Computed values

Q: What does r2SCAN with HSE06's shift give for amorphous Si–Al–Ca–O–N (34.8 at.% Si, 2.8 at.% Al, 2 at.% Ca, 29.6 at.% O and 30.8 at.% N) (remark: a learned potential made the glass)?
A: The calculated Tauc band gap is 5.064 eV and the n at 633 nm is 1.806.

Q: What does r2SCAN with HSE06's shift give for amorphous SiAsTe (atomic ratio Si:As:Te = 23:10:67) (remark: a learned potential made the glass; this method failed a lab check: Tauc gap, between like materials)?
A: The calculated Tauc band gap is 0.944 eV.

Task: estimate the r2SCAN with HSE06's shift result for amorphous Si–Sr–Al–O–N (20.5 at.% Si, 11.5 at.% Sr, 9 at.% Al, 45.5 at.% O and 13.6 at.% N) (remark: a learned potential made the glass).
Answer: calculated Tauc band gap 5.234 eV and n at 633 nm 1.699

Task: estimate the r2SCAN with HSE06's shift result for amorphous Si–Al–O–N (26.2 at.% Si, 14.7 at.% Al, 28.4 at.% O and 30.7 at.% N) (remark: a learned potential made the glass).
Answer: calculated Tauc band gap 5.031 eV and n at 633 nm 1.823

Task: estimate the r2SCAN with HSE06's shift result for amorphous Hf₂₇.₇Zr₅.₇O₆₆.₇ (remark: a learned potential made the glass).
Answer: calculated Tauc band gap 5.303 eV and n at 633 nm 2.105

Task: estimate the r2SCAN with HSE06's shift result for amorphous Al₂₉.₆Lu₁₀.₄O₆₀ (remark: a learned potential made the glass).
Answer: calculated Tauc band gap 5.430 eV and n at 633 nm 1.759

Task: estimate the r2SCAN with HSE06's shift result for amorphous Si₁₅.₈Al₈.₂B₆.₈Ti₅O₆₄.₂ (remark: a learned potential made the glass).
Answer: calculated Tauc band gap 4.908 eV and n at 633 nm 1.597

Q: What does r2SCAN with HSE06's shift give for amorphous Si–B–O–N (29.3 at.% Si, 7.8 at.% B, 47.8 at.% O and 15.1 at.% N) (remark: a learned potential made the glass)?
A: The calculated Tauc band gap is 5.474 eV and the n at 633 nm is 1.570.

Q: What does r2SCAN with HSE06's shift give for amorphous La₁₉.₈Hf₁₆.₈O₆₃.₄ (remark: a learned potential made the glass)?
A: The calculated Tauc band gap is 5.377 eV and the n at 633 nm is 2.036.

Task: estimate the r2SCAN with HSE06's shift result for amorphous GeAsTeSe (atomic ratio Ge:As:Te:Se = 21:26:43:10) (remark: a learned potential made the glass; this method failed a lab check: Tauc gap, between like materials).
Answer: calculated Tauc band gap 0.744 eV

Q: What does r2SCAN with HSE06's shift give for amorphous Hf₂₂.₆Ta₉.₂O₆₈.₂ (remark: a learned potential made the glass)?
A: The calculated Tauc band gap is 4.928 eV and the n at 633 nm is 2.113.

Task: estimate the r2SCAN with HSE06's shift result for amorphous Si–Ba–O–N (34.2 at.% Si, 1.8 at.% Ba, 51.9 at.% O and 12.2 at.% N) (remark: a learned potential made the glass).
Answer: calculated Tauc band gap 5.237 eV and n at 633 nm 1.579